Calculated properties

At the r²SCAN level, uranium rhodium carbide (URhC2) (#129) shows a mass per unit volume of 12.01 g/cm3, an energy above the convex hull of competing phases of 205 meV atom⁻¹, an atomisation energy per atom of 6.69 eV per atom and an electronic DOS g(EF) of 0.10 per eV per atom.
At the HSE level, Lu2HgF8 (Cmcm) shows a calculated Eg of 4.12 eV.
According to r2SCAN+rVV10, Cr2CClF (#10) has a max. atomic moment of 2.42 μ_B and a saturation magnetic polarisation Js of 0.00 T.
At the GGA-PBE level, iron vanadium molybdenum oxide (FeVMoO7) (#10) shows a mass per unit volume of 1.57 g/cm3, an energy above the convex hull of competing phases of 67 meV atom⁻¹ and an atomisation energy per atom of 5.71 eV per atom.
According to r2SCAN+rVV10, rubidium magnesium bromide (RbMgBr3) (#194) has a net magnetic moment μ of 0.00 μB/atom.
At the r²SCAN level, gadolinium gallium oxide (Gd4Ga2O) (#139) shows a mass per unit volume of 7.78 g/cm3, an energy above the convex hull of competing phases of 79 meV atom⁻¹, an atomisation energy per atom of 4.74 eV per atom and an electronic DOS g(EF) of 0.49 per eV per atom.
At the r2SCAN+U level, strontium gallium chromium oxide (Sr2GaCrO5) (#46) shows a calculated Eg of 1.92 eV.
According to r2SCAN+rVV10, Zn2(OH)4·5H2O (#1) has a mass per unit volume of 2.40 g/cm3, an energy above the convex hull of competing phases of 28 meV atom⁻¹ and an atomisation energy per atom of 3.60 eV per atom.